We ran r2SCAN meta-GGA on Ta2CoMnCa4O12 (P-1) and found that its average volume per atom is 11.6 Å3/atom.
When Cu2Ir3 (R-3m) is calculated with DFT (PBEsol), the average volume per atom is 13.2 Å3/atom.
When Sn3GeTe4 (P4/mmm) is calculated with SG4, the average volume per atom is 29.3 Å3/atom.
When Zn2Pd12NbTa (I4/mmm) is calculated with SOGGA, the average volume per atom is 14.4 Å3/atom.